{"compound": "Cu3O2(BO3)", "space_group": "P2_1/c, No. 14", "method": "r2SCAN", "boron electric field gradient (Vzz) [×10²¹ V/m²]": 2.52, "electric field gradient asymmetry η at the boron nucleus": 0.09, "unsigned quadrupole coupling constant (QCC) of B [MHz]": 2.47, "highest nuclear quadrupole resonance frequency of boron [MHz]": 1.24}
{"compound": "KMnInF6", "space_group": "P-31c, No. 163", "method": "r2SCAN+U", "valence-band hole effective mass within the ab plane [m_0]": 40}
{"compound": "Co6OF11", "space_group": "Amm2, No. 38", "method": "HSE06", "magnitude of the largest Co magnetic moment within atomic spheres [μ_B]": 2.88, "magnitude of the largest O magnetic moment within atomic spheres [μ_B]": 0.34}
{"compound": "Rb2U3MoO12", "space_group": "C2/m, No. 12", "method": "r2SCAN+U", "effective valence band density of states (300 K) [per cm³]": 3.4e+19, "spacing between the uppermost valence band and the next one of like spin [eV]": 0.06, "separation of the valence-band edges of the two spin channels [eV]": 1.38}
{"compound": "Ni2Ge", "space_group": "P63/mmc", "method": "r2SCAN", "L*": 74, "CIELAB a*": -2, "yellowness (b*)": 10, "chroma in the CIE L*a*b* colour space": 10}
{"compound": "BaNi4Sb2", "space_group": "R-3m, No. 166", "method": "r2SCAN", "interband part of Im ε(ω) at a photon energy of 0.5 eV": 46, "interband part of Im ε(ω) at a photon energy of 0.75 eV": 38, "interband part of Im ε(ω) at a photon energy of 1 eV": 30, "interband part of Im ε(ω) at a photon energy of 1.25 eV": 22, "interband part of Im ε(ω) at a photon energy of 1.5 eV": 18, "interband part of Im ε(ω) at a photon energy of 2 eV": 10}
{"compound": "Li2PbTcCl8", "space_group": "P-1, No. 2", "method": "r2SCAN+rVV10 shifted to the HSE06 gap", "long-wavelength index of refraction": 2.02, "high-frequency dielectric constant": 4.07, "refractive index at a wavelength of 589 nm": 2.16, "Δn(λ → ∞)": 0.161, "Δn at 589 nm": 0.292, "threshold energy for direct absorption of 1 per micrometer [eV]": 2.67}
{"compound": "VPd12Te3", "space_group": "P4/mmm, No. 123", "method": "r2SCAN", "Te 5p orbital occupancy per atom": 3.9, "Te 5p-band center vs. EF (occupied states) [eV]": -5.04}
{"compound": "EuAgSeF", "space_group": "P4/nmm, No. 129", "method": "r2SCAN", "interband part of Im ε(ω) at a photon energy of 0.5 eV": 3.2, "interband part of Im ε(ω) at a photon energy of 0.75 eV": 2.5, "interband part of Im ε(ω) at a photon energy of 1 eV": 5.7, "interband part of Im ε(ω) at a photon energy of 1.25 eV": 2.6, "interband part of Im ε(ω) at a photon energy of 1.5 eV": 1.9, "interband part of Im ε(ω) at a photon energy of 2 eV": 0.63}
{"compound": "YCo3P2", "space_group": "Pmmn, No. 59", "method": "r2SCAN", "μ_0M_s [T]": 0.17, "spin polarization of the density of states at the Fermi level [%]": 26}
{"compound": "Sc3MgRh", "space_group": "C2/m", "method": "r2SCAN", "plasma frequency [eV]": 2.88, "root mean square (RMS) electron velocity on the Fermi surface [×10⁵ m/s]": 3.20, "resistivity–mean free path product (ρλ) [×10⁻¹⁶ Ω m²]": 20.4, "ωp,min [eV]": 2.39, "Drude plasma energy (maximum over directions) [eV]": 3.58, "ρλ product along the best axis [×10⁻¹⁶ Ω m²]": 14.4}
{"compound": "Ca3Cu", "space_group": "Cmcm", "method": "r2SCAN+rVV10", "average Ca Bader charge [e]": 1.04, "average Cu Bader charge [e]": -3.11}
{"compound": "MgInTiS4", "space_group": "Imma", "method": "r2SCAN", "electron band mass [m_0]": 0.92}
{"compound": "Ta3NbV4O20", "space_group": "Pm", "method": "HSE06", "computed smallest direct gap [eV]": 3.50, "computed band gap including spin-orbit coupling [eV]": 3.46, "computed direct band gap with SOC [eV]": 3.49}
{"compound": "Sc4AsPSe2", "space_group": "P2/m, No. 10", "method": "r2SCAN", "arsenic electric field gradient (Vzz) [×10²¹ V/m²]": 0.23, "electric field gradient asymmetry η at the arsenic nucleus": 0.33, "unsigned quadrupole coupling constant (QCC) of As [MHz]": 1.74, "highest nuclear quadrupole resonance frequency of arsenic [MHz]": 0.884, "phosphorus electric field gradient (Vzz) [×10²¹ V/m²]": 0.20, "electric field gradient asymmetry η at the phosphorus nucleus": 0.79}
{"compound": "Cu2ZrGe", "space_group": "Cmcm, No. 63", "method": "r2SCAN", "real part of the dielectric constant at a wavelength of 633 nm": 5.4, "optical dielectric constant (imaginary part, 633 nm)": 23}
{"compound": "BaAg4Ge2", "space_group": "Cmmm, No. 65", "method": "r2SCAN", "Ba 5d PDOS at EF (states/eV/Ba atom)": 0.48, "Ag 4d PDOS at EF (states/eV/Ag atom)": 0.055, "Ge 4s PDOS at EF (states/eV/Ge atom)": 0.061, "Ge 4p PDOS at EF (states/eV/Ge atom)": 0.54}
{"compound": "Ba2RhPtIn6", "space_group": "Immm, No. 71", "method": "r2SCAN", "mean Bader basin volume V_Bader of Ba [Å³]": 30.6, "mean Bader basin volume V_Bader of Rh [Å³]": 22.6, "mean Bader basin volume V_Bader of Pt [Å³]": 26.7, "mean Bader basin volume V_Bader of In [Å³]": 28.7}
{"compound": "C18H12AuS12", "space_group": "P-1, No. 2", "method": "r2SCAN+rVV10", "volume-specific absorption cross-section σ_abs/V of a small sphere in H₂O (400–700 nm) [μm²/μm³]": 3.0, "volume-specific absorption cross-section σ_abs/V of a small sphere in H₂O (700–1350 nm) [μm²/μm³]": 3.2}
{"compound": "NbNiCu", "space_group": "Imm2, No. 44", "method": "r2SCAN", "volume [A^3/atom]": 13}
{"compound": "Sr2Pd2Zn15", "space_group": "R-3m", "method": "r2SCAN", "remark": "metallic, and in good metals electrons carry most of the heat", "electron thermal conductivity ke at 300 K (WF law) [W/mK]": 29, "bulk-to-shear modulus ratio": 1.97, "P-wave velocity VP [km/s]": 4.25, "speed of sound (transverse waves) [km/s]": 2.34, "average acoustic velocity [km/s]": 2.60, "characteristic Debye temperature Θ [K]": 305, "κL,min [W/mK]": 0.77}
{"compound": "RhVO4", "space_group": "Pnc2", "method": "r2SCAN", "me*[100] [m_0]": 1.6, "conduction-band effective mass along b [m_0]": 1.8, "electron effective mass along the c axis [m_0]": 2.4}
{"compound": "Ca2NiB10", "space_group": "Pbam, No. 55", "method": "r2SCAN", "L*": 74, "CIELAB a*": -3, "yellowness (b*)": 7, "chroma in the CIE L*a*b* colour space": 7}
{"compound": "TlMnPuCl6", "space_group": "P-31c, No. 163", "method": "r2SCAN+U+rVV10 shifted to the HSE06 gap", "long-wavelength index of refraction": 1.73, "high-frequency dielectric constant": 2.99, "refractive index at a wavelength of 589 nm": 1.75, "Δn(λ → ∞)": 0.025, "Δn at 589 nm": 0.027, "Abbe number": 44}